Calculations on the band of the Hf-O stretch of OH bonded to Hf (mixed with the bend of OH bonded to Hf; the 2nd highest in wavenumber of 3 such; one mode per cell) at the reacting site before the step Hf-O-H* + TiCl4 → Hf-O-TiCl3* + HCl (earlier: HfCl4 binds at O-H and loses Cl as HCl, then H2O replaces the grafted group's Cl with OH, releasing HCl (three times)) on α-cristobalite SiO2(101) with 4.9 single silanols per nm² (1.6 nm² cell) with DFT-PBEsol (remark: not checked against measurements; less sure, as it couples to atoms that were held; rough, from few k-points) yield an IR band intensity per simulation cell (sum over both field directions parallel to the surface) of 120 km/mol.